DFT results

crystal, symmetry, theory, bulk elastic modulus [GPa]
Ba2ClInO3, "P4/nmm, #129", r2SCAN, 72
CrMgO3, "P-1, #2", r2SCAN+U, 178